First-principles data

[LC-ωPBE-D3(BJ)/SMD//B3LYP-D4] aqueous Ge-O scission with H₃PO₄ as the etching species (GeF₃-OSiH₃ cluster for SiGe oxide), 3 extra explicit H2O, [etchant] = 1 M, associative pathway (remark: this method missed its lab check): relative Gibbs energy of intermediate 1 (adduct, 25 °C, separated reactants = 0) = -25.0 kJ mol⁻¹, ΔG_TS2 relative to the free reactants (Ge-O bond forming, T = 25 °C) = -13.3 kJ mol⁻¹, relative Gibbs energy of the adduct INT2 (25 °C, separated reactants as zero) = -47.1 kJ mol⁻¹, G(INT3, adduct) − G(separated reactants) at 25 °C = -40.7 kJ mol⁻¹, ΔG_TS4 relative to the sum of the isolated reactants (H transfer, T = 25 °C) = -31.0 kJ mol⁻¹, ΔG for forming the fourth intermediate, an adduct, from the isolated reactants at 25 °C = -31.9 kJ mol⁻¹
[ωB97M-V/SMD//B3LYP-D4] reaction of the F⁻ anion with SiF₃–SnH₃ (model compound for SiGeSn) that cleaves the Si–Sn linkage in water, 3 extra explicit H2O, [etchant] = 1 M, associative pathway (remark: this method missed its lab check): relative Gibbs energy of intermediate 1 (adduct, 25 °C, separated reactants = 0) = -21.6 kJ mol⁻¹, ΔG_TS2 relative to the free reactants (Si-O bond forming, T = 25 °C) = -7.0 kJ mol⁻¹, relative Gibbs energy of the adduct INT2 (25 °C, separated reactants as zero) = -19.8 kJ mol⁻¹, TS3 free energy vs. free reactants (Si-Sn bond rupture, 25 °C) = -8.1 kJ mol⁻¹, relative free energy ΔG of the bond-cleaved intermediate Int3 bearing a new group on the centre at 25 °C (separated reactants taken as zero) = -21.2 kJ mol⁻¹, ΔG‡ of TS4 measured from the separated reactants at 25 °C (step with 2 H transfers) = -13.8 kJ mol⁻¹
[ωB97M-V/SMD//B3LYP-D4] splitting of the germanium–hydrogen bond of Ge(SiH₃)F₂–H (a cluster mimicking SiGe) by the OH⁻ anion in water, 3 extra explicit H2O, [etchant] = 1 M, associative pathway (remark: this method missed its lab check): relative Gibbs energy of intermediate 1 (adduct, 25 °C, separated reactants = 0) = -51.4 kJ mol⁻¹, Gibbs energy of the 2nd intermediate with respect to the infinitely separated reactants at 25 °C (bond ruptured, new group attached to the centre) = 74.7 kJ mol⁻¹, G(TS3, H transfer) − G(isolated reactants) at 25 °C = 76.8 kJ mol⁻¹, G(product complex) − G(separated reactants) at 25 °C = -75.8 kJ mol⁻¹
[ωB97M-V/SMD//B3LYP-D4] the aqueous cleavage of the Si-N bond of Si(NH2)2(OH)-NH2 (a cluster model of silicon nitride) by acid hydrolysis with H3O⁺, 3 further explicit waters, etchant at 1 mol/L, associative path (remark: this method missed its lab check; a structure keeps a stray imaginary mode): relative Gibbs energy of intermediate 1 (adduct, 25 °C, separated reactants = 0) = -24.6 kJ mol⁻¹